First-principles data

[r²SCAN+D4] TeSe2 (C2, no. 5): compression modulus = 19 GPa
[DFT-r2SCAN] Pd4In3Ge (Im-3m, no. 229): compression modulus = 128 GPa
[r²SCAN+U] NbWO4 (I4_1md, no. 109): compression modulus = 221 GPa
[DFT-r2SCAN] CaAl2SiC3 (Pnma): compression modulus = 145 GPa
[r²SCAN+rVV10] Cd2Zn5Fe2S10 (Pma2): compression modulus = 60 GPa
[DFT-r2SCAN] LiMnTe2 (Pnnm, no. 58): compression modulus = 33 GPa
[DFT-r2SCAN] MnCo3Ni4B4 (P-3m1): compression modulus = 209 GPa
[DFT-r2SCAN] YBeBO4 (I-4, no. 82): compression modulus = 175 GPa
[DFT-r2SCAN] LaFeSi2 (Cmcm): compression modulus = 96 GPa
[r²SCAN+rVV10] InZr3F13 (R-3m, no. 166): compression modulus = 46 GPa
[r²SCAN+rVV10] Li2Mg3BiSbTe (P3m1, no. 156): compression modulus = 37 GPa
[r²SCAN+U] CdMnO3 (Pnma, no. 62): compression modulus = 198 GPa